Simulation summary

P63/mmc YCuO2(10-10) on I-42d AgAlS2(103) by r2SCAN+rVV10 with HSE06 band edges -> valence offset (film less substrate) -0.390 eV, conduction offset (film less substrate) 0.346 eV
CaF2(110)/YAlO3(001) heterojunction by r2SCAN+rVV10 with HSE06 band edges -> valence offset (film less substrate) -3.42 eV, conduction offset (film less substrate) -1.28 eV